ordered AlP₀.₂₅As₀.₇₅ (P3m1, trigonal)
functional: GFN1-xTB (tight binding)
single-crystal elastic constant C44: 24.07 GPa
Poisson's ratio (Voigt–Reuss–Hill average): 0.307
empirically predicted hardness HV: 4.542 GPa
polycrystalline longitudinal sound velocity: 5.553 km/s
transverse acoustic velocity vT in polycrystalline form: 2.930 km/s
θD from the mean sound velocity: 350.5 K

SiC₃ (Pmm2, orthorhombic), external pressure of 8 GPa
functional: DFT-LDA
remark: doubtful: it relaxed to a cell whose proportions differ from the given one's by over 8%
volume: 9.5 Å³/atom

In₂Ba₃O₅F₂ (I4/mmm, tetragonal)
functional: DFT (PBEsol)
volume: 16.5 Å³/atom

ordered Ta₀.₅Nb₀.₅WS₄ (Pm, monoclinic)
functional: PET-OMAD-S (machine-learned potential)
incompressibility: 33 GPa

Sn₅CdSe₆ (Cmm2, orthorhombic), under uniaxial strain of +1% in the [010] direction, other dimensions fixed
functional: rVV10
density of states within about 0.4 eV of the Fermi energy: 0.176 states/eV per atom
strain energy Es: 0.548 meV/atom
σ (uniaxial, tension positive): 0.634 GPa

ordered PdNiSi₀.₅Ge₁.₅ (Pm, monoclinic), (001) biaxial strain, ε∥ = +3.6%, ε⊥ = 0
functional: DFT (PBE)
⟨dNN⟩: 2.434 Å
smallest first-neighbour distance of germanium: 2.396 Å
largest Ge–ligand distance in the first coordination shell: 2.921 Å

HgAg₃ (Pm3̄m, cubic)
functional: DFT (PBE)
single-crystal elastic constant C44: 33.40 GPa
Poisson's ratio (Voigt–Reuss–Hill average): 0.376
polycrystalline longitudinal sound velocity: 3.131 km/s
transverse acoustic velocity vT in polycrystalline form: 1.395 km/s
θD from the mean sound velocity: 176.0 K

MoSnS4 (P-6m2)
functional: r2SCAN+D3(BJ)
crystal density: 4.729 g/cm^3
⟨dNN⟩: 2.497 Å
lattice constant a: 3.375 Å
lattice constant c: 12.21 Å
average Mo-site bond length (6 nearest neighbors): 2.456 Å

ordered Si₀.₅Ge₀.₅O₂ (P1, triclinic)
functional: SCAN
remark: doubtful
hole effective mass mh* harmonically averaged over directions: 5.545 m₀

NiTiSi (F4̄3m, cubic), uniaxially strained by +1.6% along [111]
functional: DFT (PBE)
remark: doubtful
εs: 28.4

ordered TaZr₀.₅Ti₀.₅O₄ (Pmm2, orthorhombic)
functional: SCAN
highest spin magnetic moment among all atomic sites: 0.819 Bohr magnetons

Sn₃NbS₈, freestanding sheet, under an in-plane biaxial strain of -0.5%
functional: DFT (PBE)
⟨dNN⟩: 2.537 Å
out-of-plane distance between the outermost atoms: 2.985 Å
smallest first-neighbour distance of niobium: 2.497 Å
largest Nb–ligand distance in the first coordination shell: 2.497 Å